First-principles data

Ru2CoAl2 in I4/mmm / r²SCAN / volume 13.3 Å³ per atom
AgAuSb2Sn2 in P-4m2, tetragonal / optB88-vdW / volume 27.4 Å³ per atom